At the HSE06 hybrid DFT level, a gallium atom occupying a hafnium lattice site in HZO (space group Pc) (polar orthorhombic phase, Hf and Zr in alternate (001) planes, charge 0, spin 1/2, about C1 symmetry, nucleus: Hf with 7 O at 2.03 to 2.28 Å, 4.7 Å from the atom with the most spin) (remark: a lower, rearranged state exists) shows an integrated spin magnetization in the atom's Voronoi volume of 0.001 electrons.
According to HSE06 hybrid DFT, interstitial Cl in B4C (space group Cm) (remark: a lower state may be missing; the host's gap may be too narrow; this method missed its lab check) has a (2-/3-) charge transition level above the VBM of 2.93 eV and a (2-/3-) charge transition level below the CBM of 0.87 eV.
At the r2SCAN+rVV10 level, the band of the umbrella of CH3 bonded to N (mixed with the antisymmetric deformation of CH3 bonded to Si; 2 modes per cell) at the reacting site after the step N-H* + SiMe2(NMe2)2 → N-SiMe2(NMe2)* + HNMe2 on β-Si3N4(0001) with 6.0 NH2 and 6.0 NH per nm² (1.5 nm² cell) (remark: such values missed their lab check in r2SCAN+rVV10; the product may have lower forms) shows a lowest harmonic frequency in the band of 1429 cm⁻¹ and a highest harmonic normal-mode frequency within the band of 1453 cm⁻¹.
At the r2SCAN+rVV10 level, the etch step (*Si)2SiF2 + F(g) → (*Si)SiF3 + *Si• (F• breaking the Si-Si back bond; once the site has reacted with 1 F2) on Si(111), with one F on each top Si atom (1.15 nm² cell) (remark: this method missed its lab check on barriers; an adsorbed atom starts beneath the surface; no saddle was found; semilocal DFT tends to lower or remove radicals' barriers; the path was followed in a higher electronic state) shows an E_TS − E_IS of 0.00 eV.
According to LAK on r2SCAN geometries, an O atom (bonded to 3 In and 1 Ga; 3.01 Å from the defect) at interstitial H (charge +1; as a hydroxyl; nearest metals Ga at 2.3 Å, In at 2.8 Å, In at 2.9 Å, In at 3.2 Å and In at 3.3 Å) in low-density amorphous InGaZnO₄ (5.53 g/cm³) (remark: such values missed their lab check; a learned potential made the glass) has an oxygen-17 quadrupolar coupling C_Q of 2.64 MHz.
At the transition-state theory on rev-vdW-DF2//r2SCAN+rVV10 level, the reaction RuCp2 → C10H9Ru* + H* (by C-H scission, with the H going to the surface's N; RuCp2 = bis(cyclopentadienyl)ruthenium) at a full inhibitor layer of pyridine (bound by pyridine → C5H4N* + ½ H2; 4.5 per nm²), less one molecule per cell, on bare TiN(100) (1.78 nm² cell, gas at 10 Pa) (remark: not checked against measurements; a higher saddle may lie on the way; an unconfirmed saddle; other bonds change too; the inhibitors move aside, over an unknown barrier; with estimated vibrations) shows an E_a(from adsorbed state, 250 °C) in the Arrhenius rate law of 2.10 eV, a lg(k/s⁻¹) for the reaction starting from the adsorbed state, 250 °C of -7.5, a log k_b (base 10, backward reaction, s⁻¹) at 250 °C of 11.1 and a log10 of the forward rate per site in s⁻¹ at 250 °C, ignoring the reverse reaction of -15.9.
At the r2SCAN meta-GGA level, a hydrogen interstitial defect in ScAl (space group Pm3̄m) (at 1 bar H₂, assuming no compound formation) (remark: not checked against measurements) shows a base-10 logarithm of the solid solubility of hydrogen at 100 °C in atoms per matrix atom of -5.8, a base-10 logarithm of the solid solubility of hydrogen at 400 °C in atoms per matrix atom of -4.6 and a base-10 logarithm of the solid solubility of hydrogen at 800 °C in atoms per matrix atom of -4.0.
At the r2SCAN meta-GGA level, a Zn atom (bonded to 4 O; 3.64 Å from the defect) at an O vacancy (charge +2; the missing O was bonded to 1 In, 1 Ga and 2 Zn; nearest metals Zn at 2.3 Å, In at 2.7 Å, Zn at 2.7 Å, Ga at 2.9 Å and Ga at 3.3 Å) in amorphous mixed oxide of indium, gallium and zinc in the atomic proportions 3:1:2 (remark: such values missed their lab check; a learned potential made the glass) shows a nuclear quadrupole coupling constant C_Q of ⁶⁷Zn of -18.5 MHz and an EFG asymmetry parameter η of 0.49.
At the HSE06 hybrid DFT level, an O vacancy near the interface of m-HfO₂(001) on a-SiO₂ (distance to interface 1 = 0.6 Å, in a-SiO₂, nearest neighbors 1 × Hf, 1 × Si) (remark: one site in one model) shows a net spin magnetic moment in charge state +1 of 1 μB, a minimum Si-Hf distance across the vacancy (q = +1) of 4.37 angstrom and a Hirshfeld spin moment of the Hf atom carrying the most spin, charge state +1 of 0.36 μB.
According to harmonic transition-state theory on optB88-vdW//rev-vdW-DF2, the H-transfer step from adsorbed CH₂CHCHCHO to the Rh(111) surface, CH₂CHCHCHO* → CH₂CHCHCO* + H* (remark: the same calculation in rev-vdW-DF2 missed its lab check on barriers) has a 200 °C forward rate constant, log10(k/s⁻¹) of 9.7, a 300 °C forward rate constant, log10(k/s⁻¹) of 10.3, a 400 °C forward rate constant, log10(k/s⁻¹) of 10.6 and a log10 of the reverse reaction rate per site in s⁻¹ at unit coverages and 300 °C of 7.6.
According to RPBE ΔSCF on r2SCAN+rVV10 geometries, a C atom (in C2H6N; bonded to 3 H and N; one of 2 alike) of the adsorbed product of the step Ta(NMe2)5 → Ta(NMe2)4* + NMe2* on bare Mo(110) (coverage 0.89 per nm²) (remark: its lab check passed, but had no case like this; the product may have lower forms) has a C 1s core-level binding energy relative to E_F (calibrated against one experimental peak) of 285.58 eV.
At the r2SCAN-D4/SMD//B3LYP-D4 with no outer waters level, the formation of [Ni(C₄H₁₃N₃)(H₂O)₃]²⁺ from [Ni(H₂O)₆]²⁺ and C₄H₁₃N₃ with release of 3 H₂O in aqueous solution (ligand, in any protonation state: diethylenetriamine) (remark: the same calculation in ωB97M-V/SMD missed its lab check; the method's mean absolute error on like measurements is 8.8 log units) shows a log10 of the complex formation constant at 25 °C of 21.5.
According to rev-vdW-DF2, the decomposition of adsorbed Nb(cyclo[CCHCHCHCH]) to an adsorbed niobium atom and adsorbed cyclo[CCHCHCHCH] on the silicon-terminated (101̄2) surface of NbSi₂ (remark: this method missed its lab check; the surface itself rearranges; a much lower path may exist; DFT didn't follow the whole path; the saddle is mainly another motion than the bond's breaking) has a reaction barrier measured from the adsorbed reactant of 2.76 eV.
According to rev-vdW-DF2, CH₃CC adsorbed on the Al/Ni-terminated NiAl(110) surface has a Bader net charge Q_ads of -1.48 e, a ΔΦ upon adsorption (1 adsorbate per 0.94 nm²) of -0.38 eV and a highest-frequency harmonic mode of the adsorbate of 3007 cm⁻¹.
According to B3LYP-D4/C-PCM, the intermediate in the aqueous cleavage of the Si-O bond of Si(OH)2-O in the ring Si(OH)2O(SiH2O) (a cluster model of strained SiO2) by F⁻ (3 further explicit waters, etchant at 1 mol/L, associative path; at this point: adduct) has a r(Si–O_leaving) of 1.867 angstrom, a Si–F bond distance (new bond) of 1.698 angstrom and an angle between the newly bound group and the leaving group at the reaction center of 172 °.
According to HSE06 hybrid DFT, a nickel atom occupying an indium lattice site in bixbyite indium oxide (most stable configuration of each charge state) (remark: the supercell may bias an open shell's anisotropy; not checked against measurements) has a P_min (q = -1, E_F at VBM), lowest principal value of the elastic dipole tensor P_ij (P > 0 for expansion) of -5.3 eV, a median eigenvalue of P_ij for q = -1 and E_F = E_v (positive = lattice expansion) of -5.3 eV and a highest principal component of the elastic dipole tensor, P_max (charge state -1, Fermi level at the valence band maximum, positive for expansion of the host) of -4.7 eV.